r²SCAN with HSE06 band edges gives a S substitutional on O (SO) in F1 K3 O4 Se1 in I4/mcm, tetragonal (remark: further charges may be stable) a PL band width W(300 K) for electron capture by the +1 state of 0.78 eV. r²SCAN+rVV10 with HSE06 band edges predicts that F on I's site in Nb3TeI7 in P3m1 (site 3d at 0.83 0.17 0.74) has a PL band width W(300 K) for electron capture by the +1 state of 0.26 eV. r²SCAN with HSE06 band edges gives a F substitutional on O (FO) in RTP (RbTiO(PO₄)) (site 4a at 0.22 0.55 0.68) a full width at half maximum of the emission band at room temperature for hole capture at charge 0 of 0.57 eV. r²SCAN with HSE06 band edges gives a N-site vacancy (VN) in Al1 In2 N3 in Cmc2₁, orthorhombic (site 8b at 0.15 0.18 0.6) a PL band width W(300 K) for electron capture by the +2 state of 0.46 eV. r²SCAN with HSE06 band edges gives a C substitutional on O (CO) in brookite (TiO₂) (site 8c at 0.18 0.51 0.35) (remark: further charges may be stable) a full width at half maximum of the emission band at room temperature for hole capture at charge -2 of 0.56 eV. DD-RSH-CAM predicts that a F substitutional on O (FO) in C-type Y₂O₃ (remark: further charges may be stable) has a full width at half maximum of the emission band at room temperature for hole capture at charge 0 of 0.68 eV. r²SCAN with HSE06 band edges gives interstitial V in AlVO4 in C2/m (remark: further charges may be stable) a full width at half maximum of the emission band at room temperature for hole capture at charge +2 of 0.52 eV. r²SCAN with HSE06 band edges predicts that an As antisite on the Al site (AsAl) in CuPt-ordered Ga₀.₅Al₀.₅As in R3m, rhombohedral has a full width at half maximum of the emission band at room temperature for hole capture at charge 0 of 0.21 eV.